Computed values

According to r2SCAN+SOC, TiW2NbC4 (titanium tungsten niobium carbide) (Pmm2) has a formation enthalpy of -0.4 eV per atom.
At the r²SCAN level, LaY2TiO (lanthanum yttrium titanium oxide) (P4/mmm) shows a formation enthalpy of -1.1 eV per atom.
According to GGA-PBEsol, the Pt-Ag-Cu compound PtAg2Cu3 (P2/m) has a formation enthalpy of 0.0 eV per atom.
At the r²SCAN level, Cd3BeSeTe3 (Amm2) shows a formation enthalpy of -0.6 eV per atom.
At the r²SCAN level, ZnSiPSb (Cc) shows a formation enthalpy of -0.2 eV per atom.
According to PET-OMat-S (machine-learned potential), AlYPAs (Cc) has a formation enthalpy of -0.9 eV per atom.
According to HSE, Zr2NiZn (P4/mmm) has a formation enthalpy of -0.2 eV per atom.
At the DFT-LDA level, CaBa2SiO5 (P-42m) shows a formation enthalpy of -3.3 eV per atom.
According to WC, AlZnAsS (R3m) has a formation enthalpy of -0.6 eV per atom.
According to revTPSS, the Ca-Y-Mg compound Ca2YMg3 (P4/mmm) (remark: doubtful: it includes the strain energy of another functional's geometry) has a formation enthalpy of -0.1 eV per atom.
According to r²SCAN, YInGa2N4 (I-4) has a formation enthalpy of -0.7 eV per atom.
According to r2SCAN+rVV10, Sc2N (scandium nitride) (P-3m1) has a formation enthalpy of -1.5 eV per atom.
According to PET-OMat-S (machine-learned potential), the Ca-Y-Lu-Ni compound Ca3YLu2Ni6 (Cmmm) has a formation enthalpy of -0.2 eV per atom.
At the rSCAN level, BaAsH (P21/m) shows a formation enthalpy of -0.9 eV per atom.
According to PET-OMat-S (machine-learned potential), Tl2SeBr6 (I4/m) has a formation enthalpy of -0.6 eV per atom.
At the HSE level, CdSnSb2 (cadmium tin antimonide) (I-42d) (remark: doubtful: it includes the strain energy of another functional's geometry) shows a formation enthalpy of -0.1 eV per atom.
At the r²SCAN level, InGa2NSb2 (Imm2) shows a formation enthalpy of -0.1 eV per atom.
According to HSE, Ti4InSiC2 (P-6m2) (remark: doubtful: it includes the strain energy of another functional's geometry) has a formation enthalpy of -0.9 eV per atom.
At the HSE level, BaSrCdBr6 (Imm2) shows a formation enthalpy of -1.9 eV per atom.
According to BEEF-vdW, In2SnSe (I-42d) has a formation enthalpy of -0.2 eV per atom.
At the r2SCAN+SOC level, Cs4H3F (I4/mmm) shows a formation enthalpy of -0.9 eV per atom.
At the r²SCAN level, IrAsTe (Pmn21) (remark: doubtful: two programs disagree under PBEsol) shows a formation enthalpy of -0.5 eV per atom.
At the HSE level, Nb4Co3Ir (I4/mmm) shows a formation enthalpy of 0.1 eV per atom.
At the BEEF-vdW level, the Ti-Ag-Sn compound Ti6AgSn2 (P-62m) shows a formation enthalpy of -0.1 eV per atom.